* SiO2(101) (α-cristobalite, 4.9 Si–CH3 nm⁻²), surface Si atom (bonded to 3 O, and to N of the adsorbate; 2.1 Å below the adsorbate-free surface's top heavy atom) beside reacted Sn(NMe2)4 (split into C7H21N3Sn (with CH3 from the slab, with no bond to the surface) and C2H6N (on Si)), 0.61 nm⁻² coverage: PBEsol ΔSCF on r2SCAN+rVV10 geometries (remark: its lab check passed, but had no case like this; other products may be lower) core-level Si 2p3/2 binding energy (from the vacuum level of the adsorbate-free surface, calibrated to one measured line) 106.79 eV, core-level Si 2p3/2 binding-energy shift (relative to the substrate's own line) -0.42 eV
* bare Si(100), with buckled dimers (p(2×2)), surface Si atom (bonded to 3 Si, and to Si of the adsorbate; 0.4 Å below the adsorbate-free surface's top heavy atom; one of 2 alike) beside intact adsorbed SiH2, coverage 0.85 per nm²: HSE06 ΔSCF on r2SCAN+rVV10 geometries (remark: its lab check passed, but had no case like this) core-level Si 2p3/2 binding energy (from the vacuum level of the adsorbate-free surface, calibrated to one measured line) 104.00 eV, core-level Si 2p3/2 binding-energy shift (relative to the substrate's own line) -0.29 eV
* bare NiSi(010), in the setting Pnma, whose b is the shortest axis, surface Si atom (bonded to 6 Ni and Si; 1.7 Å below the surface's top heavy atom; one of 8 alike): PBEsol ΔSCF on r2SCAN+rVV10 geometries (remark: its lab check passed, but had no case like this; the thin slab distorts; the surface is metastable, as it has a lower form) core-level Si 2p3/2 binding energy (from the Fermi level, calibrated to one measured line) 99.53 eV, core-level Si 2p3/2 binding-energy shift (relative to the substrate's own line) -0.23 eV
* β-Si3N4(0001) with 6.0 NH2 and 6.0 NH per nm², Si atom (in Cl2Si; bonded to 2 Cl, and to N and Si of the surface) of reacted SiCl2 (turned into Cl2H2NSi (with NH2 from the slab, on Si)), coverage 0.67 per nm²: r2SCAN ΔSCF on r2SCAN+rVV10 geometries (remark: its lab check passed, but had no case like this; other products may be lower) core-level Si 2p3/2 binding energy (from the vacuum level of the adsorbate-free surface, calibrated to one measured line) 105.83 eV, core-level Si 2p3/2 binding-energy shift (relative to the substrate's own line) 1.16 eV, initial-state part of the Si 2p3/2 shift (relative to the substrate's own line) 1.23 eV, final-state (screening) part of the Si 2p3/2 shift (relative to the substrate's own line) -0.07 eV
* clean Si-Co-Si trilayer-terminated CoSi2(111), surface Si atom (bonded to H, 3 Co and 3 Si, and to Si of the adsorbate; 0.1 Å below the adsorbate-free surface's top heavy atom) beside reacted Si2H6 (split into SiH3 (on Co) and SiH3 (on Co and Si)), 0.91 nm⁻² coverage: RPBE ΔSCF on r2SCAN+rVV10 geometries (remark: its lab check passed, but had no case like this; other products may be lower) core-level Si 2p3/2 binding energy (from the Fermi level, calibrated to one measured line) 99.51 eV, core-level Si 2p3/2 binding-energy shift (relative to the substrate's own line) 0.02 eV